DFT results

We ran RPA@r2SCAN on Zn3CdO4 in Pm-3m (remark: doubtful: the cell and its end members may not have kept one structure) and found that its ΔE_mix vs. Fm-3m ZnO and Fm-3m CdO is 103.5 meV/atom.